Simulation summary

r2SCAN+rVV10 predicts that HNMe2 adsorbed on bare Ni(111) (coverage 1.20 per nm², intact) has a closest bonding distance of adsorbate N to surface Ni of 2.06 Å and a largest C-N bond length change upon adsorption of 0.022 Å.
rev-vdW-DF2 predicts that SiCl2N(CH3)2* on the Ni-terminated δ-Ni2Si(100) surface (axes b < a < c) has a shortest interfacial N–Ni bond, adsorbate N to surface Ni of 2.02 Å, a shortest interfacial Si–Ni bond, adsorbate Si to surface Ni of 2.22 Å, an internal C-N bond length of the adsorbate of 1.48 Å, an internal N-Si bond length of the adsorbate of 1.83 Å and an internal Si-Cl bond length of the adsorbate of 2.10 Å.
r2SCAN+rVV10 predicts that Ti(NMe2)4 adsorbed on bare NiSi(010), in the setting Pnma, whose b is the shortest axis (molecularly adsorbed at 0.44 per nm²) (remark: the thin slab distorts; the surface is metastable, as it has a lower form) has a closest bonding distance of adsorbate N to surface Ni of 2.03 Å, a closest bonding distance of adsorbate N to surface Si of 1.88 Å, a largest Ti-N bond length change upon adsorption of 0.265 Å, a largest C-N bond length change upon adsorption of 0.046 Å and a largest C-H bond length change upon adsorption of -0.011 Å.